Computed values

Calculations on the reaction Cl* + H* → HCl(g) (recombinative desorption) at neighbouring atoms of two dimers in one row (Ge-Cl and Ge-H) on otherwise H-covered Si(001)-2×1, with its top two layers of Ge (2.36 nm² cell) with transition-state theory on HSE06-D3(BJ)//r2SCAN+rVV10 (remark: r2SCAN+rVV10 missed its lab check on barriers; the products lie above the transition state; the saddle may be that of another motion) yield a common logarithm of the reaction rate constant over the barrier (s⁻¹) at T = 400 °C of -0.9, a common logarithm of the reaction rate constant over the barrier (s⁻¹) at T = 600 °C of 2.7, a common logarithm of the reaction rate constant over the barrier (s⁻¹) at T = 800 °C of 4.9 and a common logarithm of the reaction rate constant over the barrier (s⁻¹) at T = 1000 °C of 6.4.